Crystal	Space group	Functional	Result	lab value
VFeAs2	#11	DFT-r2SCAN	largest atomic moment 2.58 μB; magnetisation 0.00 T; size of the spin polarisation at Fermi level 0.0 %; lead of parallel spins over the best other order -75 meV per magnetic atom	-
FeWCl<sub>6</sub>	Cm	r2SCAN+U+rVV10	largest atomic moment 3.97 μB; magnetisation 0.24 T	-
EuOs<sub>4</sub>Si<sub>2</sub>P<sub>2</sub>	I4/mmm	DFT-r2SCAN	largest atomic moment 6.65 μB; magnetisation 0.57 T; size of the spin polarisation at Fermi level 50 %; lead of parallel spins over the best other order 18 meV per magnetic atom	-
GdCu<sub>2</sub>I<sub>5</sub>	I4/m	DFT-r2SCAN	largest atomic moment 7.00 μB; magnetisation 0.00 T; lead of parallel spins over the best other order -2 meV per magnetic atom	-
rhodium tetrafluoride	Fdd2	DFT-r2SCAN	largest atomic moment 0.51 μB; magnetisation 0.19 T; lead of parallel spins over the best other order 1.4 meV per magnetic atom	-
Sc3TiFe2Si4	Cm	DFT-r2SCAN	largest atomic moment 1.69 μB; magnetisation 0.12 T; size of the spin polarisation at Fermi level 2 %; lead of parallel spins over the best other order -53 meV per magnetic atom	-
FeNi<sub>4</sub>	P6<sub>3</sub>/mmc	DFT-r2SCAN	largest atomic moment 2.87 μB; magnetisation 1.23 T; size of the spin polarisation at Fermi level 73 %; lead of parallel spins over the best other order 11 meV per magnetic atom	Ni0.8Fe0.2 (alloy, Fm-3m): saturation magnetisation = 1 T (Brillouin light scattering)
RaNpO3	Imma	DFT-PBE	largest atomic moment 2.59 μB; magnetisation 0.40 T; size of the spin polarisation at Fermi level 100 %; lead of parallel spins over the best other order 28 meV per magnetic atom	-